r2SCAN gives CoNi7 [Fm-3m] a highest phonon frequency of 305 cm-1, a mean phonon frequency of 213 cm-1, a Debye temperature of the mean phonon frequency of 409 K, a widest phonon gap of 0 cm-1, a zero point energy of 39.7 meV/atom and an isochoric specific heat at 298 K of 0.387 J/(g K).